First-principles data

r2SCAN+rVV10 run on amorphous SiBCN (hydrogen content 8 at.%, cell composition Si28B24N54C8H10), reaction B-C + NH3 → B-NH2 + H-C of one molecule with one B-C bond, at one 1.64 Å bond picked for a low transition state and for a low product, with the attacked B bonded to 1 N and 2 C, and the leaving C to 2 B and 2 Si at angles of 91°, 117° and 121° to the bond, with the molecule beside it, before it reacts (remark: the glass is a bond-switching model) finished: QTAIM charge of the attacked B center = 1.93 e, net Bader charge on the departing C = -2.52 e, AIM charge on the nitrogen atom from the reactant molecule = -1.44 e, q_Bader(transferred H) = 0.48 e
r2SCAN+rVV10 run on BPSG oxide with atomic ratios B/Si = 3/14 and P/Si = 2/14 (simulation cell Si28B6P4O75), reaction B-O + NH3 → B-NH2 + H-O of one molecule with one B-O bond, at one 1.36 Å bond picked for a low product, with the attacked B bonded to 3 O, and the leaving O to 1 B and 1 Si at an angle of 149° to the bond, in the product (remark: the glass is a bond-switching model; other bonds change too) finished: QTAIM charge of the attacked B center = 2.37 e, net Bader charge on the departing O = -1.48 e, AIM charge on the nitrogen atom from the reactant molecule = -1.65 e, q_Bader(transferred H) = 0.67 e